VTiMnSe₄ (P1), Cd incorporated on the Ti sublattice (Cd_{Ti}), sublattice concentration 1/4 | GGA-PBEsol | substitution energy: 2.91 eV
Ga₆Cu₆Zr (Immm), Mn incorporated on the Cu sublattice (Mn_{Cu}) (site 1 of 2), doped with 8.33% manganese | r²SCAN | density of states within about 0.4 eV of the Fermi level: 0.274 states/eV per atom | spin polarisation near the Fermi level: -6.29 % | net spin moment of the cell: 3.943 μB | largest spin moment on one atom: 3.591 μB
Cr₄GeC₂As (P6̄m2) | PET-OMat-S (machine-learned potential) | shear modulus (Hill average): 76.64 GPa | Young's modulus (Hill average): 200.6 GPa | elastic constant C11: 256.5 GPa | elastic constant C12: 123.7 GPa | elastic constant C13: 134.2 GPa | elastic constant C33: 275.8 GPa
AlPO₄ (aluminium phosphate) (Cmcm), neutral O-site vacancy (V_{O}) (3-fold site), 48-atom simulation cell, with respect to the elemental phases | LDA (remark: doubtful: it includes the strain energy of another functional's geometry) | defect formation energy: 5.90 eV
Ti₄P₃ (I4̄3d), Se incorporated on the P sublattice (Se_{P}), sublattice concentration 1/12 | LDA | density of states within about 0.4 eV of the Fermi level: 0.746 states/eV per atom
In₄NP₃, film with its surfaces parallel to the (112̄0) planes, thickness ≈ 10 Å, Sb substituted for the outermost P | HSE06 | calculated smallest direct gap: 1.206 eV
Pd5Ag4Zn (P4/mmm), (110) surface, 8.0 Å film | HSE12 (remark: doubtful: it includes the strain energy of another functional's geometry) | surface energy: 1.14 J/m2
Rh₂MoTi₃ (P4/mmm), Mn incorporated on the Ti sublattice (Mn_{Ti}) (8-fold site), sublattice concentration 1/12 | GGA-PBEsol | density of states within about 0.4 eV of the Fermi level: 0.720 states/eV per atom | spin polarisation near the Fermi level: 0.60 % | net spin moment of the cell: 4.658 μB | largest spin moment on one atom: 3.763 μB